First-principles data

compound	case	theory	remark	¹¹⁵In C_Q [MHz]
amorphous In-Ga-Zn-O (In:Ga:Zn = 10:1:1)	In atom (bonded to 6 O; to 5 O without the defect; 3.64 Å from the defect) at an O vacancy with one H 2.7 Å away (charge -1; as H on metal; the missing O was bonded to 3 In; the metals nearest to the vacant site are Ga at 1.6 Å, In at 2.1 Å, In at 2.1 Å, In at 2.2 Å and In at 3.9 Å)	LAK on r²SCAN geometries	such values missed their lab check, which had only other elements; a learned potential made the glass; it may ionize in a larger cell; metals trap two of the electrons, and in HSE06 such forms are almost never as stable as charge +1	-152
amorphous In-Ga-Zn-O (In:Ga:Zn = 3:2:1)	In atom (bonded to 5 O; 3.35 Å from the defect) at interstitial H (charge -1; as H on metal; nearest metals Ga at 1.6 Å, In at 2.3 Å, Zn at 2.7 Å, In at 2.8 Å and In at 3.3 Å)	HSE06 on r²SCAN geometries	such values missed their lab check, which had only other elements; a learned potential made the glass; usually not the lowest form at this charge	261